When Gd$_{4}$O$_{5}$Se [P$\bar{3}$m1] is calculated with PBE, the net magnetic moment μ is 0.00 Bohr magnetons per atom.
When RbTa(PO$_{4}$)$_{2}$ [R$\bar{3}$] is calculated with r²SCAN, the theoretical density is 4.07 g cm⁻³ and the cohesive energy of the solid is 5.85 eV atom⁻¹.